Computed values

With r²SCAN, we obtain for SnCr$_{3}$N (P$\bar{4}$m2) a density of states at the Fermi level with spin-orbit coupling of 0.55 per eV per atom.
With r²SCAN, we obtain for CuHf$_{10}$Sb$_{5}$ (I422) a density of states at the Fermi level with spin-orbit coupling of 0.49 per eV per atom.
With r²SCAN, we obtain for ZnCuPtMg$_{3}$Y$_{3}$ (P$\bar{6}$) a density of states at the Fermi level with spin-orbit coupling of 0.76 per eV per atom and an E$_{coh}$ (SOC) of 3.62 eV per atom.
Calculations on Sn$_{2}$MgSr$_{2}$ (C2/m) with r²SCAN yield a density of states at the Fermi level with spin-orbit coupling of 0.11 per eV per atom.
With r²SCAN, we obtain for AuZrHf$_{2}$N (P4/mmm) a density of states at the Fermi level with spin-orbit coupling of 0.53 per eV per atom.
With r²SCAN, we obtain for Zn$_{5}$Pt$_{4}$Ir (P4/mmm) a density of states at the Fermi level with spin-orbit coupling of 0.28 per eV per atom and an E$_{coh}$ (SOC) of 3.94 eV per atom.
Calculations on Au$_{3}$PtBa$_{2}$ (Pmm2) with r²SCAN yield a density of states at the Fermi level with spin-orbit coupling of 0.34 per eV per atom.
With r²SCAN, we obtain for HfZr3In2C2 (P3m1) a density of states at the Fermi level with spin-orbit coupling of 0.25 per eV per atom.
Calculations on ZnAu$_{4}$Sr$_{2}$Ge$_{3}$ (P$\bar{4}$m2) with r²SCAN yield a density of states at the Fermi level with spin-orbit coupling of 0.42 per eV per atom.
With r²SCAN, we obtain for PdGaSn3 (C2/m) a density of states at the Fermi level with spin-orbit coupling of 0.31 per eV per atom.
With r²SCAN, we obtain for MnCu5Au4 (C2/m) a density of states at the Fermi level with spin-orbit coupling of 0.29 per eV per atom.
With r2SCAN+rVV10, we obtain for NbTeSe$_{4}$ (C2/c) a density of states at the Fermi level with spin-orbit coupling of 0.37 per eV per atom.
With r2SCAN+rVV10, we obtain for Bi$_{12}$Ni$_{4}$La (Im$\bar{3}$) a density of states at the Fermi level with spin-orbit coupling of 0.60 per eV per atom.
With r²SCAN, we obtain for OsRhLi$_{2}$O$_{6}$ (R3) a density of states at the Fermi level with spin-orbit coupling of 0.36 per eV per atom and an E$_{coh}$ (SOC) of 4.74 eV per atom.
Calculations on Pd$_{2}$IrPa (P4/mmm) with r²SCAN yield a density of states at the Fermi level with spin-orbit coupling of 0.16 per eV per atom.
Calculations on WNb$_{6}$Ta$_{2}$ (P$\bar{1}$) with r²SCAN yield a density of states at the Fermi level with spin-orbit coupling of 1.18 per eV per atom and an E$_{coh}$ (SOC) of 6.75 eV per atom.